Calculated properties

Calculations on thermal ALD of MoSi2 on Si-terminated tetragonal MoSi2(112) from MoH2Cp2, then SiCl4, then H2 (doses: 10 Pa for 2 s then 100 Pa for 10 s then 100 Pa for 10 s, with 5 s purges) with a mean-field microkinetic model on optB88-vdW//rev-vdW-DF2 (worse than guessing on published processes) (remark: this model missed its lab check; growth from the precursor alone may be false; the model has no sink for the precursor's carbon, so any that stays limits growth; saturation is unsure, as dense layers rebuild the surface; no growth of MoSi2, with solid SiC favoured; that may be false, as this functional puts deposition too far uphill) yield a net Mo gain per ALD cycle at a substrate temperature of 300 °C of 0.00 atoms/nm², a net Si gain per ALD cycle at a substrate temperature of 300 °C of 0.00 atoms/nm², a net Mo gain per ALD cycle at a substrate temperature of 400 °C of 0.00 atoms/nm² and a net Si gain per ALD cycle at a substrate temperature of 400 °C of 0.00 atoms/nm².